Calculated properties

When an ordered monolayer of the phosphonic acid C12H27O3P (R-PO(OH)2 → RPO3* + H2, R = dodecyl) on adsorbate-free Cu(111) surface (4.55 molecules per square nanometre, with 1 in the computational cell) is calculated with optB88-vdW on rev-vdW-DF2 geometries (remark: not checked against measurements; noisy by about 0.05 eV), the work function of the surface without the monolayer is 5.09 eV.